{"formula": "Cd2SnO4", "sg": "Pbam", "case": "+3.6% shear strain between [001] and [010]", "xc": "GGA-PBEsol", "lowest optical phonon at the zone centre (negative if imaginary) [cm⁻¹]": 73.28}